HfZrO4 (P21), interstitial Zn, an ordered alloy, with the pure elements as reservoirs by r2SCAN with HSE06 band edges (remark: a lower state may be missing; not checked against measurements) => formation energy with the Fermi level at midgap 2.87 eV, favoured charge state with the Fermi energy at the middle of the band gap 2 e
wurtzite GaN with Sc on 25% of the cation sites, with the dopants filling adjacent basal planes in turn, stress-free, Ga36Sc12N48 cell by PBEsol (remark: not checked against measurements) => longitudinal acoustic velocity along c (open circuit) 7.63 km/s